a shorted capacitor of polar (Pca21) Hf0.5Zr0.5O2 (111) between Rh(111) electrodes, 6 cation planes thick, ordered alloy, fcc Rh strained to fit the film, abrupt single-domain model, polarization counted from cubic fluorite, with 1 O removed for each outermost cation at its top interface, polarized toward the top interface by PBEsol on r²SCAN+rVV10 geometries (remark: not checked against measurements) -> ΔΦBn (top interface, vs. stoichiometric interface) -0.71 eV
short-circuited CoSi2(001)/Hf0.5Zr0.5O2(001)/CoSi2(001) capacitor with a ferroelectric Pca2_1 film and Si-terminated electrodes, 8 cation planes thick, ordered alloy, fluorite-type CoSi2 strained to fit the film, abrupt single-domain model, polarization counted from cubic fluorite, with 1/2 O removed for each outermost cation at its top interface, polarized away from the top interface by RPBE on r²SCAN+rVV10 geometries (remark: not checked against measurements; the electrode is strained by up to 5.1%) -> ΔΦBn (top interface, vs. stoichiometric interface) 0.21 eV
ferroelectric Pca2_1 HfO2(001) film sandwiched between W(110) electrodes under short-circuit conditions, 8 cation planes thick, bcc W strained to fit the film, abrupt single-domain model, polarization counted from cubic fluorite, with 1 O removed for each outermost cation at its top interface, polarized away from the top interface by LDA on r²SCAN+rVV10 geometries (remark: not checked against measurements) -> ΔΦBn (top interface, vs. stoichiometric interface) -0.15 eV
wurtzite AlN(0001) capacitor with short-circuited Pt(111) electrodes, 8 cation planes thick, fcc Pt strained to fit the film, abrupt single-domain model, with 2/3 N added for each outermost cation at its top interface, polarized away from the top interface by TASK on r²SCAN+rVV10 geometries (remark: not checked against measurements; an electrode reconstructed; an electrode reconstructed in the reference capacitor) -> ΔΦBn (top interface, vs. stoichiometric interface) 0.28 eV
short-circuited TiN(111)/Al0.67Sc0.33N(0001)/TiN(111) capacitor with a wurtzite film and Ti-terminated electrodes, 8 cation planes thick, ordered alloy with zigzag chains of the rarer cation, rock-salt TiN strained to fit the film, single domain, with Ga in place of all the outermost cations at its top interface, polarized toward the top interface by RPBE on r²SCAN+rVV10 geometries (remark: not checked against measurements; the electrode is strained by up to 5.6%; an interface reacted) -> ΔΦBn (top interface, vs. stoichiometric interface) -1.10 eV
ferroelectric Pca2_1 Hf0.5Zr0.5O2(001) film sandwiched between Mo(110) electrodes under short-circuit conditions, 8 cation planes thick, ordered alloy, bcc Mo strained to fit the film, abrupt single-domain model, polarization counted from cubic fluorite, with Mo in place of all the outermost cations and 1 O added for each outermost cation at its top interface, polarized toward the top interface by r²SCAN+rVV10 (remark: not checked against measurements) -> ΔΦBn (top interface, vs. stoichiometric interface) 0.86 eV
wurtzite Al0.67Sc0.33N(0001) capacitor with short-circuited Pt(111) electrodes, thickness 8 cation planes, zigzag-ordered alloy, fcc Pt electrode strained to the film, abrupt single-domain model, Ga on every terminal cation site at the top interface, polarization oriented away from the top interface by RPBE on r²SCAN+rVV10 geometries (remark: not checked against measurements) -> ΔΦBn (top interface, vs. stoichiometric interface) -0.23 eV
short-circuited Pt(111)/Hf0.5Zr0.5O2(111)/Pt(111) capacitor with the film in the ferroelectric Pca2_1 phase, 6 cation planes thick, ordered alloy, fcc Pt strained to fit the film, abrupt single-domain model, polarization counted from cubic fluorite, with Y in place of all the outermost cations and 1/2 O removed for each outermost cation at its top interface, polarized toward the top interface by r²SCAN+rVV10 (remark: not checked against measurements; an electrode reconstructed; an electrode reconstructed in the reference capacitor) -> ΔΦBn (top interface, vs. stoichiometric interface) 0.30 eV
short-circuited Ir(111)/Hf0.5Zr0.5O2(111)/Ir(111) capacitor with the film in the ferroelectric Pca2_1 phase, 6 cation planes thick, ordered alloy, fcc Ir strained to fit the film, abrupt single-domain model, polarization counted from cubic fluorite, with 1/2 H added for each outermost cation at its top interface, polarized toward the top interface by r²SCAN+rVV10 (remark: not checked against measurements) -> ΔΦBn (top interface, vs. stoichiometric interface) -0.26 eV